Within transition-state theory on rev-vdW-DF2//r2SCAN+rVV10 (no better than guessing on published processes), the initial uptake of SiCl4 with no inhibitor on Si0.5Ge0.5(100)-(2×1) with one Cl on each dimer atom versus amorphous SiO2 with 4.1 OH per nm² (10 Pa precursor partial pressure) (remark: this method missed its lab check on sticking probabilities; first steps on ideal surfaces, not a film's selectivity; one patch of a glass that a learned potential made; the limits are for a further step that takes 1 s or no time; the reference surface relaxed to a lower form; the slab has a lower form; this approach missed its lab check on selectivity) is found to have a lower limit of log10 of the uptake rate on Cl-terminated SiGe over that on SiO2 (400 °C) of -17.9, a lower limit of log10 of the uptake rate on Cl-terminated SiGe over that on SiO2 (500 °C) of -17.2, a lower limit of log10 of the uptake rate on Cl-terminated SiGe over that on SiO2 (600 °C) of -16.6, a upper limit of log10 of the uptake rate on Cl-terminated SiGe over that on SiO2 (400 °C) of -14.1, a upper limit of log10 of the uptake rate on Cl-terminated SiGe over that on SiO2 (500 °C) of -12.1 and a upper limit of log10 of the uptake rate on Cl-terminated SiGe over that on SiO2 (600 °C) of -10.6.